DFT results

formula & case & method & remark & initial-state contribution to the defect-induced Ti 2p binding-energy shift ΔEB of an individual atom 2.4 Å from the defect center (algebraically lower of 2 distinct shifts at that distance) [eV] & initial-state Ti 2p core-level shift (CLS) in binding energy due to the defect for a single atom at 2.4 Å from its centre (higher in value of 2 inequivalent sites there) [eV] & initial-state contribution to the defect-induced Ti 2p binding-energy shift ΔEB of an individual atom 2.5 Å from the defect center (algebraically lower of 2 distinct shifts at that distance) [eV] & initial-state Ti 2p core-level shift (CLS) in binding energy due to the defect for a single atom at 2.5 Å from its centre (higher in value of 2 inequivalent sites there) [eV] & initial-state O 1s core-level shift (CLS) in binding energy due to the defect for a single atom at 2.8 Å from its centre (3rd highest in value of 3 inequivalent sites there) [eV] & defect-induced initial-state O 1s binding-energy shift for one atom 2.8 Å from the defect center (2nd highest value among 3 site types at that distance) [eV] \\
\hline
TiN(001)/a-HfO2/TiN(001) stack with 5.2 extra O atoms per nm² & Cl on N's site (in the electrode's outer plane; nearest its centre are Cl at 0.0 Å, Ti at 2.4 Å and Ti at 2.4 Å) in a stack & PBEsol on r2SCAN geometries & atoms' shifts narrowly missed their lab check; one small model of the interface; the stack has a lower, rebuilt form; includes a wider rearrangement of the stack; atoms move off their sites & -0.12 & 0.11 & -0.16 & -0.05 & 0.19 & 0.29 \\